Calculated properties

BaCrSb2 [I4/mmm], +1.5% uniaxial strain along [001] by DFT (r2SCAN) → net magnetic moment μ 0.00 μB per atom